Computed values

[rev-vdW-DF2] low-cristobalite SiO2(101) (single-silanol coverage: 4.9 nm⁻²), band of the antisymmetric C-H stretch of CH2 bonded to two C (mixed with the C-H stretch of CH bonded to two C and Ir; 3 modes per cell) at the reacting site after the step O-H* + Ir(EtCp)(cod) → O-Ir(cod)* + EtCpH (cod = 1,5-cyclooctadiene), 1.6 nm² supercell (remark: the product may have lower forms): mean internuclear distance r of the bonds taking part in the stretch = 1.103 Å